| crystal | case | method | remark | result |
|---|---|---|---|---|
| non-crystalline 24.2In2O3·48.4SnO2·27.3ZnO | - | r2SCAN+rVV10 | a learned potential made the glass; this method failed its lab check; its conductivities tend to be low | Allen-Feldman thermal conductivity (600 K) 0.912 W/(m K) |
| a-Fe75B25 | - | r2SCAN meta-GGA | a learned potential made the glass | density 7.26 g/cm³ |
| non-crystalline As5Te78Se6S11 | - | r2SCAN+rVV10 | a learned potential made the glass | density 5.36 g/cm³ |
| non-crystalline Ta28.57O71.43 | Bi dopant on a Ta site, mean of the individual site values | HSE06 hybrid DFT | this method failed its lab check; a learned potential made the glass; the carrier often lies away from the defect | transition level above valence band (+1/0) 1.66 eV; transition level below conduction band (+1/0) 3.23 eV; transition level above valence band (+1/-1) 1.95 eV; transition level below conduction band (+1/-1) 2.93 eV; transition level above valence band (+1/-2) 1.75 eV; transition level below conduction band (+1/-2) 3.13 eV |